Calculated properties

DFT (PBEsol) gives the band of the C-H stretch of CH3 bonded to N (the higher in wavenumber of 2 such; one mode per cell) at the reacting site after the step Hf(NEtMe)4 → Hf(NEtMe)3* + NEtMe* on bare Ge(100), with buckled dimers (p(2×2)) (1.3 nm² cell) (remark: another conformer than in r2SCAN+rVV10; the product may have lower forms) a mean length of the stretching bonds of 1.115 Å. transition-state theory on HSE06-D3(BJ)//r2SCAN+rVV10 predicts that the reaction H(g) + NH2* → NH* + H2(g) (abstraction by a radical) at a surface C atom on otherwise H-covered diamond(110) (a neighbouring C bears H, 1.07 nm² cell) (remark: r2SCAN+rVV10 missed its lab check on barriers) has a log10 of the rate of crossing the barrier in s⁻¹ (from the gas at 1 Torr, per free site, 700 °C) of 4.0, a log10 of the rate of crossing the barrier in s⁻¹ (from the gas at 1 Torr, per free site, 900 °C) of 4.1 and a log10 of the rate of crossing the barrier in s⁻¹ (from the gas at 1 Torr, per free site, 1100 °C) of 4.1. LDA on PBEsol geometries gives randomly distributed Al vacancies in cubic trinickel aluminide (Ni$_3$Al) in Pm-3m (2.9 per 100 lattice sites, or 12% of the Al sites, begun with parallel moments) (remark: any ferromagnetism of this host is weak, and may not be real) a mean size of an atom's magnetic moment of 0.18 μB and a largest size of an atom's magnetic moment of 0.53 μB. ωB97M-V/SMD//B3LYP-D4 predicts that In–P bond cleavage in In(OH)$_2$(H$_2$O)-PH$_2$ (a cluster model of InP) by HF in aqueous solution (2 further explicit waters, etchant at 1 mol/L, a path on which the metal first binds the new group) (remark: this method missed its lab check; the metal has fewer neighbors than in many solids, so may react far more easily than its film; the metal may hold too few waters; ωB97M-V's barriers on metals are below measured ones) has a Gibbs energy barrier at 25 °C (largest rise from the reactants or any minimum reached first, even off the path) of 95.8 kJ/mol and a log10 of the Eyring rate per bond in s⁻¹ (25 °C, 1 mol/L of etchant) of -4.0. RPBE//r2SCAN+rVV10 gives the reaction AsH2* → AsH* + H* (decomposition of an adsorbed fragment; the group's H moves to a surface Ge atom that is two bonds from its site, and its As atom bonds to a surface Ge atom that is two bonds from its site) at the two atoms of one dimer (Ge-AsH2 and Ge-H) on otherwise clean Si(001)-2×1, with its top layer of Ge (2.36 nm² cell) (remark: not checked against measurements; a bare dimer is flat rather than buckled in some state; a state with two lone dangling bonds may have a lower, spin-polarized form) a reaction energy of 0.38 eV. rev-vdW-DF2 gives Al(C2H5)3 adsorbed on Al/Sc-terminated Al3Sc(111) precovered with 2.5 (Cp) per nm² (2.03 nm² cell) (remark: the surface itself rearranges) a shortest bond from adsorbate Al to surface Al of 2.98 Å, a shortest bond from adsorbate Al to surface Sc of 3.08 Å, a shortest bond from adsorbate C to surface Sc of 2.70 Å, a shortest bond from adsorbate H to surface Sc of 2.24 Å, a longest Al-C bond length within the adsorbate of 2.05 Å and a longest C-C bond length within the adsorbate of 1.54 Å. DD-RSH-CAM gives Na incorporated on the Li sublattice (Na$_\text{Li}$) in ferroelectric lithium metaniobate (remark: a charge may not be stable) a transition level below conduction band (0/-1) of 0.56 eV. DFT (r2SCAN) predicts that a Ga atom (bonded to 4 O; 3.72 Å from the defect) at an O vacancy holding one H (charge -1; as H on metal; the missing O was bonded to 1 Ga and 3 Zn; nearest metals Zn at 1.5 Å, Ga at 1.7 Å, Zn at 2.0 Å, Zn at 2.3 Å and Ga at 3.4 Å) in In-Ga-Zn oxide (amorphous, 1:3:6 metal atomic ratio) (remark: such values missed their lab check; a learned potential made the glass; metals trap two of the electrons, and in HSE06 such forms are almost never as stable as charge +1) has a quadrupole coupling C_Q of ⁷¹Ga of 20.2 MHz and a field-gradient asymmetry η of 0.44. r2SCAN ΔSCF on r2SCAN+rVV10 geometries predicts that an I atom (bonded to Si) of intact adsorbed SiH2I2 on hydroxylated w-ZnO(0001) with a bridging OH coverage of 5.6 nm⁻² (coverage 0.92 per nm²) (remark: its lab check passed, but had no case like this; the slab has an unscreened polarization field; the slab's own field lowers the top's lines by roughly 0.2 eV against the substrate's; at best metastable, as a reacted form is lower; a bond of the surface opens) has a core-level I 3d5/2 binding energy (from the vacuum level of the adsorbate-free surface, calibrated to one measured line) of 623.31 eV. transition-state theory on RPBE//r2SCAN+rVV10 predicts that the reaction O-SiH3* + MeOH → O-SiH2(OMe)* + H2 (co-reactant's ligand exchange; following O-H* + SiH3(NiPr2) → O-SiH3* + HNiPr2; the grafted Si is bonded to one O of the surface) on α-cristobalite SiO2(101) with 4.9 single silanols per nm² (1.63 nm² cell) (remark: r2SCAN+rVV10 missed its lab check on barriers; a higher saddle may lie on the way) has a log10 of the rate of crossing the barrier in s⁻¹ (from the gas at 1 Torr, per free site, 100 °C) of -16.4, a log10 of the rate of crossing the barrier in s⁻¹ (from the gas at 1 Torr, per free site, 200 °C) of -13.0, a log10 of the rate of crossing the barrier in s⁻¹ (from the gas at 1 Torr, per free site, 300 °C) of -10.9, a log10 of the rate of crossing the barrier in s⁻¹ (from the gas at 1 Torr, per free site, 400 °C) of -9.3, a log10 of the rate constant of crossing the barrier in s⁻¹ (from the adsorbed state, 100 °C) of -8.1 and a log10 of the rate constant of crossing the barrier in s⁻¹ (from the adsorbed state, 200 °C) of -4.2. DFT (r2SCAN) gives substitutional Al_Zr in the a-ZrO$_2$-based stack between TiN(001) electrodes, O excess 5.2 nm⁻² (2.5 Å from the electrode's outer plane at interface 1, at a site bonded to 1 N + 6 O, 8.6×10¹³ per cm²) (remark: one site in one model; includes a wider rearrangement of the stack; only its sign was checked against measurements) a shift of the electron barrier (positive if the effective work function rises) of 0.17 eV. r2SCAN molecular dynamics predicts that the recoil ejection of GeF from the surface of fluorinated rutile GeO2(110), with 5.6 terminal F and 5.6 bridging F per nm² (kick along the outward normal to the group GeF as a whole with ligands that it shared with its neighbours, which has 4 Ge-O, 1 Ge-F and 1 F-Ge bonds to the surface and whose Ge lies 1.96 Å below the highest atom, 1.07 nm² cell at 0 K, one trajectory after a recoil of 18.0 eV, the departing fragment being the kicked atoms with any ligands that hung on them, less any that have broken away) has a rise of the departing fragment (at 8.77 fs) of 0.53 Å, a rise of the departing fragment (at 18.69 fs) of 1.04 Å, a rise of the departing fragment (at 30.06 fs) of 1.56 Å, a rise of the departing fragment (at 42.26 fs) of 2.03 Å, a rise of the departing fragment (at 57.77 fs) of 2.53 Å and a rise of the departing fragment (at 79.45 fs) of 3.06 Å. DFT (r2SCAN) predicts that diffusion of the interstitial O along the coincidence interface of Al3Sc(111) with Si-terminated 3C-SiC(111) (matched at 4:13 surface cells, rotated by 13.9°, SiC strained by 4.1% and 4.1%) (remark: this method missed its lab check; an idealized interface) has a migration barrier (along [10-1]) of 1.86 eV, a migration barrier (along [-12-1]) of 1.86 eV, a migration barrier in the easiest direction minus the bulk's of 1.27 eV and a migration barrier in the easiest direction minus the bulk's, plus the segregation energy of -0.29 eV. r2SCAN+rVV10//rev-vdW-DF2 predicts that Ru(Me-amd)2(CO)2 adsorbed on Ru(10-15) precovered with 17.7 Si per nm² (1.69 nm² cell, Me-amd: N,N'-dimethylacetamidinate) (remark: the same calculation in rev-vdW-DF2 missed its lab check on clean surfaces; an adsorbed state may be short-lived; the layer is metastable; the clean surface was searched harder than the layer; it binds differently on the clean surface) has a change in adsorption energy from the clean surface (positive if weaker) of 3.48 eV. r2SCAN with HSE06 band edges gives Ag on Zr's site in PbZrO3 in Pbam (remark: the carriers may be the host's own; a charge may not be stable) a highest stable charge of 1 e. DD-PBE0 gives interstitial hydrogen in amorphous indium scandium oxide (In:Sc = 5:1) (Fermi level at the conduction band minimum, against ½H2) (remark: a learned potential made the glass; not checked against measurements) a standard deviation over sites of the formation energy (charge +1) of 0.11 eV and a standard deviation over sites of the formation energy (charge -1, counting only the hydride at -1) of 0.34 eV. harmonic transition-state theory on RPBE//rev-vdW-DF2 gives the dissociation of adsorbed SiH$_2$Cl$_2$ into adsorbed SiHCl$_2$ and H on the O-covered, Si-terminated Mo$_3$Si(110) surface (17.0 O nm⁻²) (1.35 nm² cell) (remark: the surface itself rearranges; the layer rearranges into a lower form than its reference; it may split as it lands; the layer has a lower arrangement that the search missed; the barrier may be too high, as the path starts above the reactants' lowest state; counts from the reactant's rearranged layer; the top may be too high, as its layer is in a higher form than the reactant's; the search may have missed a lower arrangement of the layer; may include a further rebuilding of the surface; the reactant is unbound in this method, so this means little) a log10 of the forward rate constant in s⁻¹ (200 °C) of -65.7, a log10 of the forward rate constant in s⁻¹ (300 °C) of -52.2 and a log10 of the forward rate constant in s⁻¹ (400 °C) of -42.7. r2SCAN+rVV10 gives one He atom in amorphous-phase GeSe (at one cell's bottleneck, centred 1.94 Å from the nearest atom of the undisturbed glass, closest contact He to Ge 2.47 Å, at the transition state) (remark: a learned potential made the glass) a harmonic wavenumber of the guest with the glass held still (highest mode) of 480 cm-1 and a harmonic wavenumber of the guest with the glass held still (2nd highest mode) of 320 cm-1. r2SCAN+rVV10 gives a free-standing (111) film of 3 cation layers cut from non-polar orthorhombic (Pbcn) ZrO2 (indexed on a 5.0 × 5.6 × 5.2 Å cell, bare) (remark: not checked against measurements; the Pbcn crystal isn't quite a minimum; it may have no barrier to the lower form; only metastable; the k-mesh can miss a band edge) an ionisation energy (face with the higher vacuum level) of 7.13 eV, an ionisation energy (face with the lower vacuum level) of 6.68 eV, an electron affinity (face with the higher vacuum level) of 3.24 eV, an electron affinity (face with the lower vacuum level) of 2.78 eV and a computed band gap (counting any surface states) of 3.89 eV. r2SCAN+rVV10 gives a ZrO$_2$(100) thin-film capacitor (tetragonal P42/nmc phase, Ru(0001) electrodes, short-circuited) (8 cation planes thick, clamped to the polar phase's lattice, pseudocubic indices, fourfold axis in the plane along the polar phase's long axis, hcp Ru strained to fit the film, abrupt single-domain model) (remark: not checked against measurements; the electrode is strained by up to 5.5%; the film's middle turned polar) an out-of-plane electric field in the film (magnitude) of 1.3 MV/cm. r2SCAN+rVV10 predicts that a single P adatom on Mo(100) (remark: this method missed its lab check on barriers; the slab's magnetism may be an artefact) has a hopping diffusion barrier in the easiest direction of 1.807 eV. DFT (r2SCAN) gives an H atom (of a hydroxyl; nearest O at 1.001 and 1.53 Å; its O has In at 2.14 Å (which has 5 O), In at 2.20 Å (6 O)) at interstitial H (charge -1; as a hydroxyl; nearest metals Ga at 2.3 Å, In at 2.3 Å, In at 2.6 Å, In at 2.9 Å and Ga at 2.9 Å) in In-Ga-Zn oxide (amorphous, 3:2:1 metal atomic ratio) (remark: such values missed their lab check, which had only other elements; a learned potential made the glass; it may ionize in a larger cell; metals trap two of the electrons, and in HSE06 such forms are almost never as stable as charge +1) a quadrupole coupling C_Q of ²H of 0.183 MHz and a field-gradient asymmetry η of 0.19. PBEsol ΔSCF on r2SCAN geometries gives a Si–Ti defect pair (Si$_\text{In}$–Ti$_\text{In}$) in bixbyite diindium trioxide in Ia-3 (charge +2, on the In site with 6 O at 2.13 to 2.23 Å, atom: Ti with 6 O at 1.85 to 2.35 Å, part of the defect) (remark: such values missed their lab check, which had only other elements) a core-level Ti 2p binding-energy shift (relative to Ti on In's site at charge +1) of 0.10 eV. binary-encounter-Bethe (BEB) theory on G0W0 levels//ωB97X-D3(BJ) predicts that gaseous ZnCl(OPh) (name: chloro(phenoxo)zinc) (remark: this method missed its lab check) has a peak total electron-impact ionization cross section of 21.1 Å².